## single Mo adatom on the Cu(111) surface alloy with 25 at.% Ni in the outermost layer
r2SCAN+rVV10 results
remark: the added element's arrangement is assumed
shortest distance to an Cu atom at the transition state of the lowest-barrier hop: 2.55 Å
height above the topmost atom of the clean surface at the saddle point of the lowest-barrier hop: 2.06 Å
Bader charge at the transition state of the lowest-barrier hop: 0.43 e
absolute Hirshfeld spin moment of the adatom at the saddle point of the easiest hop: 4.25 μ_B